DFT results

Calculations on the Na_Mg–N_O center in magnesia (MgO) in Fm3̄m (charge 0, spin 1, about C2v symmetry, nucleus: Mg with 5 O at 1.99 to 2.09 Å and 1 N at 2.19 Å, 2.19 Å from the atom with the most spin) with HSE06 (remark: the isotropic part lacks core polarization) yield a principal ²⁵Mg hyperfine value (smallest in size) of -1.27 MHz, a principal ²⁵Mg hyperfine value (middle in size) of 1.58 MHz and a principal ²⁵Mg hyperfine value (largest in size) of 1.59 MHz.